Calculated properties

PBEsol run on Ge5S2Se2Te [Cm], neutral Ge vacancy (next to 1 S, 3 Se and 2 Te), 30-atom cell finished: theoretical widest gap near the Fermi level = 0.298 eV, theoretical gap between filled and empty levels = 0.000 eV